[r2SCAN+rVV10] orthorhombic KCd₂F₅ in Immm, #71, neutral vacant F site (3-fold site), 32-atom cell, from the pure elements: formation energy = 5.26 eV
[HISS] monoclinic AuBiO₂(110) in P2₁/m, #11, 9.2 Å film (remark: doubtful: it includes the strain energy of another functional's geometry): surface energy = 0.86 J/m2
[DFT (PBEsol)] tetragonal Rb₂GeCl₄Br₂ in I4/mmm, #139, Se substituting for Cl, 1 in 16: net spin moment of the cell = 1 μB, largest spin moment on one atom = 0.460 μB
[DFT (PBEsol)] monoclinic BaAgVTe₃ in P2₁/m, #11: volume = 27.6 Å³/atom
[r2SCAN meta-GGA] SrRh2As2 in I4/mmm, Pb substituting for As, 1 in 10: density of states within about 0.4 eV of the Fermi level = 0.623 states/eV per atom
[r2SCAN meta-GGA] tetragonal Zr₃GeO₈ in I-42m, #121, Au substituting for Zr (8-fold site), 1 in 6: net spin moment of the cell = 1 μB, largest spin moment on one atom = 0.364 μB
[DFT (PBEsol)] hexagonal MgZnSSe(10-10) in P6₃mc, #186, 6.9 Å film: surface energy = 0.50 J/m2
[MACE-MPA-0 (machine-learned potential)] ZnSiO3 in Ibam, Se substituting for O (site 1 of 3), 1 in 24: substitution energy = 3.63 eV
[HSE06 hybrid DFT] tetragonal Ni₆GeTe₂ in I4mm, #107, S substituting for Te (8-fold site), 1 in 8: density of states within about 0.4 eV of the Fermi level = 0.357 states/eV per atom
[DFT (PBEsol)] tetragonal Sr₅AgZn₄(110) in P4/mmm, #123, 5.4 Å film: surface energy = 0.54 J/m2
[DFT (PBEsol)] monoclinic Sr₂Sn₃O₈ in C2/m, #12: bulk modulus = 109 GPa
[HSE06 hybrid DFT] rhombohedral MgSe₂ in R-3m, #166, neutral Mg-on-Se antisite defect, 24-atom cell: calculated widest gap near the Fermi level = 0.303 eV, calculated gap between filled and empty levels = 0.303 eV
[SOGGA] monoclinic Rh₄Co in C2/m, #12: calculated band gap = 0.00 eV
[HSE06 hybrid DFT] monoclinic Cs₂SrSn₂S₄ in C2/m, #12: shortest distance between two atoms = 2.492 Å
[r2SCAN+D3(BJ)] trigonal Sn₄S₃SeTe₄ in P3m1, #156, Bi substituting for Sn (site 1 of 4), 1 in 12: density of states within about 0.4 eV of the Fermi level = 0.291 states/eV per atom
[DFT (PBEsol)] MoGe2 in P6222, (0001) surface, 9.0 Å film: work function = 4.35 eV
[MS2] Ge7C in Imm2, neutral Ge vacancy (site 7 of 7), 32-atom cell: calculated gap between filled and empty levels = 0.000 eV
[HSE06 hybrid DFT] Zr4TaN4 in I4/m, neutral Ta-on-Zr antisite, 36-atom cell, from the pure elements (remark: doubtful: it includes the strain energy of another functional's geometry): formation energy = 1.47 eV
[HSE06 hybrid DFT] Ba5InGa2 in Fmmm, Zn substituting for Ga, 1 in 8: density of states within about 0.4 eV of the Fermi level = 0.867 states/eV per atom
[DFT (PBEsol)] rhombohedral AgTl₂I₃ in R-3, #148, Cl substituting for I (1-fold site), 1 in 18: calculated widest gap near the Fermi level = 2.057 eV, calculated gap between filled and empty levels = 2.057 eV
[DFT (PBEsol)] Cu2GeTeSe2 in Cmc21: volume = 22.7 Å³/atom
[SevenNet-0 (machine-learned potential)] monoclinic CsCaMnCl₆ in C2, #5, I substituting for Cl (site 1 of 3), 1 in 18 (remark: doubtful: it relaxed to a cell whose proportions differ from the given one's by over 8%): substitution energy = 0.81 eV
[r2SCAN+SOC] orthorhombic YIrZn(100) in Cmcm, #63, 4.1 Å film (remark: doubtful: it includes the strain energy of another functional's geometry): surface energy = 1.45 J/m2
[r2SCAN+D3(BJ)] monoclinic MgCd₂Zn₄S₇ in Cm, #8, neutral vacant S site (site 3 of 7), 28-atom cell, from the pure elements: formation energy = 3.29 eV
[PET-OMAD-S (machine-learned potential)] orthorhombic KCN (potassium cyanide) in Pmmn, #59, (001)-oriented surface, 10.5 Å film: surface energy = 0.29 J/m2
[r2SCAN+SOC] Ti2Nb4N3 in Cm, W substituting for Nb (site 3 of 3), 1 in 12 (remark: doubtful: it includes the strain energy of another functional's geometry): substitution energy = 1.04 eV
[r2SCAN+rVV10] tetragonal Ta₂WMo₃N₄ in P4mm, #99, C substituting for N (site 2 of 4), 1 in 16: substitution energy = 1.21 eV
[OFR2] IrNi2 in I4/mmm, Pt substituting for Ir, 5.88% Pt: density of states within about 0.4 eV of the Fermi level = 1.658 states/eV per atom
[HSEsol+SOC] tetragonal CaPt₃P(100) in I4mm, #107, 6.0 Å film (remark: doubtful): density of states within about 0.2 eV of the Fermi level = 0.334 states/eV per atom
[DFT (PBEsol)] YLuS3 in Cmcm, (110) surface, 14.3 Å film: electron affinity = 4.68 eV
[HSE06 hybrid DFT] monoclinic CsRbAuP in P2₁/m, #11: calculated widest gap near the Fermi level = 1.382 eV, calculated gap between filled and empty levels = 1.382 eV
[r2SCAN-L] cubic LiBa₂PtO₆ in Fm-3m, #225, neutral vacant Ba site, 40-atom cell, from the pure elements: formation energy = 9.41 eV